Computed values

Crystal & Space group & System & Theory & Remark & Result \\
\hline
reaction CN* → C* + N* on Ni/Si-terminated NiSi(010) (axes b < a < c) & - & - & harmonic transition-state theory on rev-vdW-DF2 & this method missed its lab check on barriers & log10 of the forward rate coefficient in s⁻¹ at 200 °C -6.0; log10 of the forward rate coefficient in s⁻¹ at 300 °C -2.7; log10 of the forward rate coefficient in s⁻¹ at 400 °C -0.4; lg(k$_{rev}$/s⁻¹) at 300 °C, site-normalised, unit coverages -6.6 \\
trisilylamine adsorbed on β-Si3N4(0001) with 6.0 NH2 and 6.0 NH per nm² & - & coverage 0.67 per nm², intact & rev-vdW-DF2//r2SCAN+rVV10 & not checked against measurements & adsorbate binding energy E$_b$ (more negative = stronger binding) -0.40 eV \\
corundum (Al$_2$O$_3$) & - & rhodium incorporated on the aluminum sublattice, net spin moment: 1 μB for charge -1, 2 μB for charge -2 & DD-r2SCAN & such barriers missed their lab check, and real ones can be far lower & classical electron capture barrier at charge -1 from the configuration coordinate diagram 0.29 eV; ΔE$_b$ for e⁻ capture (Marcus), initial charge state -1 0.30 eV \\
appearance of Cl⁺ from gaseous GeCl$_3$(OH) under electron impact (co-products: GeCl$_2$(OH) + 2 e⁻) & - & - & ωB97M-V//ωB97X-D3(BJ) & not checked against measurements & thermochemical threshold at 0 K 16.85 eV \\
first intermediate for Ga-As bond breaking with aqueous HF$_2$⁻ as the etching species (GaAs represented by the Ga(OH)$_2$(H$_2$O)-AsH$_2$ cluster) & - & 3 further explicit waters, etchant at 1 mol/L, a path on which the metal first binds the new group; at this point: with the bond whole and a new group other than water on the metal & ωB97M-V/SMD//B3LYP-D4 & - & Ga(central)–As(leaving) Wiberg index 0.98; IAO partial charge of the central Ga 1.10 e; IAO partial charge of the leaving arsenic atom -0.12 e; Wiberg bond order (WBO) of the new gallium–fluorine bond 0.51 \\
In-Ga-Zn oxide (amorphous, 1:4:1 metal atomic ratio) & - & O atom (neighbours Ga at 1.83 Å (which has 4 O), Ga at 1.87 Å (4 O), Ga at 2.02 Å (6 O); 3.39 Å from the defect) at an O vacancy (charge +2; the missing O was bonded to 1 In and 2 Ga; nearest metals Ga at 2.6 Å, In at 2.7 Å, Ga at 3.1 Å, Ga at 3.3 Å and Zn at 3.4 Å) & LAK ΔSCF on r2SCAN geometries & not checked against measurements; a learned potential made the glass; includes a lasting rearrangement of the glass; without the cell's charged background, about 0.2 eV higher per unit of positive charge & core-electron binding energy shift ΔCEBE of O 1s from the O mean in the defect-free film 0.16 eV \\
WNiP & P-62m & r2SCAN structure & r2SCAN+SOC & - & average Fermi velocity 2.50 ×10⁵ m/s \\
the gas-phase dissociative ionization e⁻ + OH → O + H⁺ + 2 e⁻ & - & - & CCSD(T)//ωB97X-D3(BJ) & not checked against measurements & thermochemical threshold at 0 K 17.94 eV \\